With DFT (r2SCAN), we obtain for WMn₂P₁₂ [C2/c] a bulk modulus of 155 GPa.